In2BaTe2S2 [#66], (011) slab / band alignment in G0W0 (on r²SCAN's bands) / IP (G0W0): 6.87 eV / depth of the G0W0 quasiparticle conduction band edge below the vacuum level: 3.87 eV
SnCdK2O4 [#13], (10-1) slab / band alignment in G0W0 (on r²SCAN's bands) / IP (G0W0): 5.52 eV / electron affinity χ of the lowest-energy surface from G_0W_0: 1.66 eV
calcium-ferrite-type CaGa2O4 [#62], (101) slab, atoms: as cut / band alignment in G0W0 (on r²SCAN's bands) / IP (G0W0): 9.70 eV / depth of the G0W0 quasiparticle conduction band edge below the vacuum level: 3.91 eV
Ba4Nb2O9 [P63/m], (0001) surface / G0W0 from r²SCAN, with the vacuum from r²SCAN / IP (G0W0): 4.58 eV / depth of the G0W0 quasiparticle conduction band edge below the vacuum level: -1.07 eV
BiErO3 [#161], (10-10) slab / band alignment in G0W0 (on r²SCAN's bands) (remark: from the mean of two faces 0.4 eV apart; a learned potential puts a cut that couldn't be used 0.28 J/m² lower; 4f levels left out) / IP (G0W0): 6.56 eV / depth of the G0W0 quasiparticle conduction band edge below the vacuum level: 1.98 eV / G0W0 driving force for photocatalytic hydrogen evolution at pH 7: 2.04 eV / OER overpotential χ(O₂) supplied by the G₀W₀ valence band edge at pH 7: 1.31 eV / lower of the G0W0 driving forces for HER and OER on the most stable facet at pH 7: 1.31 eV
ordered Hg0.5Cd0.5O [#12], (11-1) slab / band alignment in G0W0 (on r²SCAN's bands) / IP (G0W0): 6.26 eV
Ge2SiS6 [#72], (011) slab / band alignment in G0W0 (on r²SCAN's bands) / IP (G0W0): 7.52 eV / depth of the G0W0 quasiparticle conduction band edge below the vacuum level: 4.24 eV / G0W0 hole injection barrier from rutile TiO2: -0.66 eV / G0W0 quasiparticle barrier height min(Φ_e, Φ_h) from TiO2 (rutile): -0.66 eV / G0W0 conduction band offset at the most stable surface relative to rutile TiO2: 0.55 eV
chalcopyrite cadmium silicon arsenide, (110) slab / band alignment in G0W0 (on r²SCAN's bands) / IP (G0W0): 5.76 eV / electron affinity χ of the lowest-energy surface from G_0W_0: 4.19 eV; vs measured: CdSiAs2 (chalcopyrite, I-42d): electron affinity = 3.85 eV
Sn2Ag3Si3P6 [#217], (110) slab / band alignment in G0W0 (on r²SCAN's bands) (remark: a learned potential puts a cut that couldn't be used 0.14 J/m² lower) / IP (G0W0): 5.49 eV / depth of the G0W0 quasiparticle conduction band edge below the vacuum level: 4.97 eV
Al2SiTe [#115], (112) slab / band alignment in G0W0 (on r²SCAN's bands) (remark: about 0.4 eV more on a face of like energy) / IP (G0W0): 5.85 eV / electron affinity χ of the lowest-energy surface from G_0W_0: 4.69 eV
CdP2 (cadmium diphosphide) [#33], (100) slab / band alignment in G0W0 (on r²SCAN's bands) / IP (G0W0): 5.45 eV / electron affinity χ of the lowest-energy surface from G_0W_0: 3.30 eV
TiCuNaS3 [#62], (100) slab / band alignment in G0W0 (on r²SCAN's bands) / IP (G0W0): 3.74 eV / depth of the G0W0 quasiparticle conduction band edge below the vacuum level: 2.99 eV
Nd4O4S3 [#38], (100) slab / band alignment in G0W0 (on r²SCAN's bands) (remark: a learned potential puts a cut that couldn't be used 0.10 J/m² lower; 4f levels left out) / IP (G0W0): 6.05 eV / depth of the G0W0 quasiparticle conduction band edge below the vacuum level: 2.23 eV / energy barrier for hole injection from silicon at the most stable face in one-shot GW: 0.12 eV / G₀W₀ limiting barrier height for carriers from silicon: 0.12 eV / CBO vs Si (G0W0, most stable face): 2.39 eV
SnCaF6 [#148], (01-12) slab / band alignment in G0W0 (on r²SCAN's bands) / IP (G0W0): 13.36 eV / depth of the G0W0 quasiparticle conduction band edge below the vacuum level: 2.71 eV
boron subarsenide (B6As), (10-11) slab / band alignment in G0W0 (on r²SCAN's bands) (remark: about 0.5 eV less on a face of like energy) / IP (G0W0): 7.49 eV / electron affinity χ of the lowest-energy surface from G_0W_0: 3.92 eV
BaPbTi2O6 [Amm2], (100) surface / G0W0 from r²SCAN, with the vacuum from r²SCAN (remark: from the mean of two faces 2.4 eV apart) / IP (G0W0): 5.71 eV / depth of the G0W0 quasiparticle conduction band edge below the vacuum level: 2.07 eV
β-gallium oxyhydroxide, (010) slab / band alignment in G0W0 (on r²SCAN's bands) / IP (G0W0): 7.04 eV / electron affinity χ of the lowest-energy surface from G_0W_0: 0.91 eV
alpha-zinc orthovanadate, (130) slab / band alignment in G0W0 (on r²SCAN's bands) (remark: about 0.3 eV less on a face of like energy) / IP (G0W0): 9.31 eV / electron affinity χ of the lowest-energy surface from G_0W_0: 4.60 eV
magnesium aluminate spinel, (100) slab / band alignment in G0W0 (on r²SCAN's bands) / IP (G0W0): 8.62 eV / depth of the G0W0 quasiparticle conduction band edge below the vacuum level: -0.18 eV
perovskite BiSrO3, (100) slab / band alignment in G0W0 (on r²SCAN's bands) (remark: about 0.8 eV more on a face of like energy) / IP (G0W0): 5.01 eV / electron affinity χ of the lowest-energy surface from G_0W_0: 3.71 eV
defect chalcopyrite zinc aluminum telluride, (100) slab / band alignment in G0W0 (on r²SCAN's bands) (remark: about 0.4 eV less on a face of like energy) / IP (G0W0): 7.01 eV / electron affinity χ of the lowest-energy surface from G_0W_0: 4.07 eV
pyrochlore samarium dititanate, (110) slab / band alignment in G0W0 (on r²SCAN's bands) (remark: 4f levels left out) / IP (G0W0): 7.11 eV / electron affinity χ of the lowest-energy surface from G_0W_0: 2.32 eV
rhombohedral Al4C3 [R-3m], (0001) surface / band alignment in G0W0 (on r²SCAN's bands) / IP (G0W0): 5.01 eV / electron affinity χ of the lowest-energy surface from G_0W_0: 2.59 eV
Cd2HgSe2S [#44], (010) slab / band alignment in G0W0 (on r²SCAN's bands) / IP (G0W0): 6.74 eV / depth of the G0W0 quasiparticle conduction band edge below the vacuum level: 5.58 eV
alpha-boron, (02-21) slab / band alignment in G0W0 (on r²SCAN's bands) (remark: about 0.4 eV less on a face of like energy) / IP (G0W0): 5.89 eV / electron affinity χ of the lowest-energy surface from G_0W_0: 3.79 eV
γ-calcium orthogermanate, (010) slab / band alignment in G0W0 (on r²SCAN's bands) / IP (G0W0): 7.58 eV / depth of the G0W0 quasiparticle conduction band edge below the vacuum level: 1.05 eV
Sb3AsS6 [#26], (010) slab / band alignment in G0W0 (on r²SCAN's bands) (remark: a learned potential puts a cut that couldn't be used 0.07 J/m² lower) / IP (G0W0): 7.03 eV / electron affinity χ of the lowest-energy surface from G_0W_0: 5.54 eV
SrBiO2Cl [Cmcm], (010) surface / band alignment in G0W0 (on r²SCAN's bands) / IP (G0W0): 7.31 eV / electron affinity χ of the lowest-energy surface from G_0W_0: 2.01 eV
V4Ba3O13 [#15], (11-1) slab / G0W0 from r²SCAN, with the vacuum from r²SCAN / IP (G0W0): 7.94 eV / depth of the G0W0 quasiparticle conduction band edge below the vacuum level: 2.47 eV
Cd2GeO4 [Pnma], (100) surface, atoms: as cut / band alignment in G0W0 (on r²SCAN's bands) / IP (G0W0): 7.37 eV / depth of the G0W0 quasiparticle conduction band edge below the vacuum level: 3.75 eV
HfLi2TeO6 [#146], (11-20) slab / band alignment in G0W0 (on r²SCAN's bands) (remark: a learned potential puts a cut that couldn't be used 0.18 J/m² lower) / IP (G0W0): 9.53 eV / depth of the G0W0 quasiparticle conduction band edge below the vacuum level: 3.58 eV
HgC4N2H14Br4 [#14], (001) slab / band alignment in G0W0 (on r²SCAN's bands) / IP (G0W0): 7.65 eV / electron affinity χ of the lowest-energy surface from G_0W_0: 4.19 eV